DFT results

formula, symmetry, case, method, result
Al16As5P10Si, "P1, #1", short dopant–dopant distance, PET-OMat-S+D3(BJ) (machine-learned potential), defect–defect interaction energy (negative if attractive) 0.261 eV
BaLa2SnO6, P21/c, -, r²SCAN, directional harmonic mean hole mass ⟨1/mh*⟩⁻¹ 1.521 mₑ
AuHf2Rh2(100) surface, "P4/mbm, #127", t_film = 11.0 Å, HLE17, electron work function 4.1 eV
P2Ti2W, "P4/mbm, #127", -, HSE, ΔHf -1.0 eV atom⁻¹